Calculated properties

Within HSE, the (11-20) surface of HgGaSbTe (R3m) (8.9 Å film) is found to have a computed band gap of 1.38 eV. Within r2SCAN+D3(BJ)-ATM, an atomically thin sheet of monoclinic In2Ga2Se3Te (Pm, monoclinic) (1 layer) is found to have a computed band gap of 1.85 eV. Within SCAN0, rhombohedral Rh4As4Te3Se (R3, rhombohedral) is found to have a computed band gap of 1.78 eV. Within HISS, the (100) tetragonal Sr2Pd4P3 surface (I-4m2, tetragonal) (4.2 Å film) is found to have a computed band gap of 0.00 eV. the (110) cubic CaYIr surface (F-43m, cubic) (16.6 Å film) was studied in optB86b-vdW (remark: doubtful: the gap is so narrow that the bands may be crossed or inverted), where its computed band gap equals 0.04 eV. the (11-20) rhombohedral GaAl3PSb3 surface (R3m, rhombohedral) (10.6 Å film) was studied in r²SCAN, where its computed band gap equals 0.89 eV. the (100) tetragonal Ta4Cr surface (I4/m, tetragonal) (10.8 Å film) was studied in HSE, where its computed band gap equals 0.00 eV. Within HSE, the (11-20) rhombohedral SrRhZnIn surface (R3m, rhombohedral) (4.4 Å film) is found to have a computed band gap of 0.00 eV. Within HSE, the (11-20) trigonal MgYPt2Si2 surface (P-3m1, trigonal) (4.2 Å film) is found to have a computed band gap of 0.00 eV. Within HSE, tetragonal AgHg2BSe4 (I-4, tetragonal) is found to have a computed band gap of 0.41 eV. triclinic Fe4As3PSe4 (P1, triclinic) was studied in mBJ, where its computed band gap equals 0.69 eV. Within r2SCAN+SOC, the (100) surface of TaNb2Mo5 (I4/mmm) (9.0 Å film) is found to have a computed band gap of 0.00 eV. Within r2SCAN+SOC, the (110) tetragonal ScZrZn2 surface (P4/mmm, tetragonal) (6.9 Å film) is found to have a computed band gap of 0.00 eV. Within GGA-PBEsol, the (110) surface of Ti3Mo2Pt (P4/mmm) (6.7 Å film) is found to have a computed band gap of 0.00 eV. the (100) tetragonal Ba2CrO3F surface (P4/nmm, tetragonal) (3.9 Å film) was studied in HSE, where its computed band gap equals 2.51 eV. tetragonal Al2BP2As (I-4m2, tetragonal) was studied in r²SCAN, where its computed band gap equals 1.02 eV. Cu3VSe3S (R3m) was studied in AM05, where its computed band gap equals 0.83 eV. rhombohedral FrOsF6 (R-3, rhombohedral) was studied in GGA-PBEsol, where its computed band gap equals 1.29 eV. Within r²SCAN, the (10-11) trigonal SrSn2Ge2 surface (P-3m1, trigonal) (10.6 Å film) is found to have a computed band gap of 0.00 eV. trigonal MgHf2Ni4Al (P-3m1, trigonal) was studied in r²SCAN, where its computed band gap equals 0.00 eV. Within GGA-PBEsol, orthorhombic Cd2HgTe3 (Cmc2_1, orthorhombic) is found to have a computed band gap of 0.19 eV. A sheet of Ti2PS2 (R-3m) (2 layers) was studied in HISS, where its computed band gap equals 0.00 eV. Within HSE, orthorhombic perovskite scandium chromite (remark: not the ground state) is found to have a computed band gap of 4.17 eV. Within GGA-PBEsol, the (110) tetragonal Zr4CN3 surface (P4/mmm, tetragonal) (4.6 Å film) is found to have a computed band gap of 0.00 eV.